{"formula": "Cu2In3Au2", "sg": "C2/m", "xc": "HSE06", "average DOS within approximately ±0.2 eV of the Fermi level [states/eV per atom]": 0.273}
{"formula": "SiSb3", "sg": "R-3m", "xc": "WC", "average DOS within approximately ±0.2 eV of the Fermi level [states/eV per atom]": 0.383}
{"formula": "NiBa2O2F2", "sg": "I4/mmm", "xc": "r2SCAN+SOC", "average DOS within approximately ±0.2 eV of the Fermi level [states/eV per atom]": 0.257, "maximum local spin moment [μB]": 1.051, "largest single-atom μ_orb (magnitude) [μB]": 0.105}
{"formula": "Sn2CuNi", "sg": "P2_1/m", "xc": "r2SCAN", "average DOS within approximately ±0.2 eV of the Fermi level [states/eV per atom]": 0.362}
{"formula": "Sc2Au", "sg": "I4/mmm", "xc": "AM05", "average DOS within approximately ±0.2 eV of the Fermi level [states/eV per atom]": 1.833, "mean Fermi speed [10⁵ m/s]": 2.127}
{"formula": "RuCo2IrSi4", "sg": "Pmmm", "xc": "PBEsol", "average DOS within approximately ±0.2 eV of the Fermi level [states/eV per atom]": 0.568}
{"formula": "Ag2W2NbTa3", "sg": "Pmm2", "xc": "MVS", "average DOS within approximately ±0.2 eV of the Fermi level [states/eV per atom]": 0.793}
{"formula": "Ga4Zn2YCa", "sg": "Amm2", "case": "in the CaYAu2Ga4 lattice", "xc": "MS0", "average DOS within approximately ±0.2 eV of the Fermi level [states/eV per atom]": 0.339}
{"formula": "PtTaS4", "sg": "P2/m", "case": "in the VPtS4 lattice", "xc": "r2SCAN", "average DOS within approximately ±0.2 eV of the Fermi level [states/eV per atom]": 0.546}
{"formula": "SrCaIrPtSn4", "sg": "Amm2", "case": "+1% biaxial strain in the (001) plane", "xc": "HISS", "average DOS within approximately ±0.2 eV of the Fermi level [states/eV per atom]": 0.292, "E_strain [meV per atom]": 3.004, "average in-plane stress (tensile positive) [GPa]": 1.957}
{"formula": "Lu2AsSb", "sg": "R-3m", "xc": "PBEsol", "average DOS within approximately ±0.2 eV of the Fermi level [states/eV per atom]": 0.158, "mean Fermi speed [10⁵ m/s]": 7.576}
{"formula": "Hg2SnMg2Te5", "sg": "R3m", "xc": "PBEsol", "average DOS within approximately ±0.2 eV of the Fermi level [states/eV per atom]": 0.215}
{"formula": "AlCd2", "sg": "Immm", "xc": "PBEsol", "average DOS within approximately ±0.2 eV of the Fermi level [states/eV per atom]": 0.343, "mean Fermi speed [10⁵ m/s]": 12.44, "shear modulus (VRH average) [GPa]": 13.86, "Young's modulus E in the Hill approximation [GPa]": 38.74, "polycrystalline Poisson's ratio ν (Hill average)": 0.397, "vL (polycrystal) [km/s]": 3.401}
{"formula": "Pt2Fr2Br3Cl3", "sg": "R-3m", "xc": "PBEsol", "remark": "doubtful: a missing or small moment may come from starting with too little spin, or none", "average DOS within approximately ±0.2 eV of the Fermi level [states/eV per atom]": 0.245}
{"formula": "Ni3Si", "sg": "Fm-3m", "case": "in the Mn3Si lattice", "xc": "PBEsol", "average DOS within approximately ±0.2 eV of the Fermi level [states/eV per atom]": 0.687, "mean Fermi speed [10⁵ m/s]": 4.414, "maximum local spin moment [μB]": 0.000}
{"formula": "Pt3V2", "sg": "Immm", "case": "under 3 GPa", "xc": "LDA", "average DOS within approximately ±0.2 eV of the Fermi level [states/eV per atom]": 0.829}
{"formula": "MoB3", "sg": "R-3m", "xc": "LDA", "average DOS within approximately ±0.2 eV of the Fermi level [states/eV per atom]": 0.266}
{"formula": "Cu2ErMg", "sg": "Fm-3m", "xc": "r2SCAN", "remark": "not the ground state", "average DOS within approximately ±0.2 eV of the Fermi level [states/eV per atom]": 0.810, "mean Fermi speed [10⁵ m/s]": 4.525, "spin polarisation of the electronic states near the Fermi level [%]": -14.41, "shear modulus (VRH average) [GPa]": 27.59, "Young's modulus E in the Hill approximation [GPa]": 73.72, "elastic stiffness c11 [GPa]": 108.1}
{"formula": "Ni5PtCoPd3", "sg": "Pm", "case": "(001)-plane biaxial strain: +1.5%", "xc": "PBEsol", "average DOS within approximately ±0.2 eV of the Fermi level [states/eV per atom]": 1.453, "spin polarisation of the electronic states near the Fermi level [%]": -67.40, "maximum local spin moment [μB]": 1.897, "E_strain [meV per atom]": 5.723, "average in-plane stress (tensile positive) [GPa]": 4.821}
{"formula": "PdAuSn6", "sg": "R-3", "xc": "r2SCAN", "average DOS within approximately ±0.2 eV of the Fermi level [states/eV per atom]": 0.406}
{"formula": "Cu3Co", "sg": "P4/nmm", "xc": "HSE06", "average DOS within approximately ±0.2 eV of the Fermi level [states/eV per atom]": 0.318, "spin polarisation of the electronic states near the Fermi level [%]": -25.98}
{"formula": "FeH3", "sg": "Pm-3m", "xc": "rSCAN", "average DOS within approximately ±0.2 eV of the Fermi level [states/eV per atom]": 0.432, "mean Fermi speed [10⁵ m/s]": 3.588, "spin polarisation of the electronic states near the Fermi level [%]": -79.15, "maximum local spin moment [μB]": 0.794}
{"formula": "LaCuAl4Ge2", "sg": "R-3m", "xc": "r2SCAN+SOC", "average DOS within approximately ±0.2 eV of the Fermi level [states/eV per atom]": 0.178}
{"formula": "Cu2Pd3Sr", "sg": "P6/mmm", "case": "in the SrPd3Au2 lattice", "xc": "SCAN", "average DOS within approximately ±0.2 eV of the Fermi level [states/eV per atom]": 0.360}